Calculated properties

* H-covered Si(100)-(2×1) at 1 ML (one H per dimer atom), reaction Si-H* + HfBr4 → Si-HfBr3* + HBr (ligand exchange on a hydrogen-ended surface), 1.18 nm² supercell: transition-state theory on ωB97M-V//r2SCAN+rVV10 (remark: not checked against measurements; the products lie above the transition state) log10 of the rate of crossing the barrier in s⁻¹ (from the gas at 1 Torr, per free site, 100 °C) -15.7, log10 of the rate of crossing the barrier in s⁻¹ (from the gas at 1 Torr, per free site, 200 °C) -12.1, log10 of the rate of crossing the barrier in s⁻¹ (from the gas at 1 Torr, per free site, 300 °C) -9.7, log10 of the rate of crossing the barrier in s⁻¹ (from the gas at 1 Torr, per free site, 400 °C) -8.0, log10 of the rate constant of crossing the barrier in s⁻¹ (from the adsorbed state, 100 °C) -10.6, log10 of the rate constant of crossing the barrier in s⁻¹ (from the adsorbed state, 200 °C) -5.5
* H-terminated Si0.75Ge0.25(001)-(2×1) at the in-plane lattice parameter of Si (−1.0% strain), reaction SiH4(g) + H* → SiH3* + H2(g) (exchange with a surface group; the molecule's Si atom gives one of its own H atoms to the leaving group, and takes the surface's) at a surface Si atom, 2.36 nm² supercell: transition-state theory on ωB97M-V//r2SCAN+rVV10 (remark: not checked against measurements; one random arrangement of the alloy) log10 of the rate of crossing the barrier in s⁻¹ (from the gas at 1 Torr, per free site, 400 °C) -12.0, log10 of the rate of crossing the barrier in s⁻¹ (from the gas at 1 Torr, per free site, 600 °C) -8.1, log10 of the rate of crossing the barrier in s⁻¹ (from the gas at 1 Torr, per free site, 800 °C) -5.5, log10 of the rate of crossing the barrier in s⁻¹ (from the gas at 1 Torr, per free site, 1000 °C) -3.8, log10 of the rate constant of crossing the barrier in s⁻¹ (from the adsorbed state, 400 °C) -5.0, log10 of the rate constant of crossing the barrier in s⁻¹ (from the adsorbed state, 600 °C) -0.8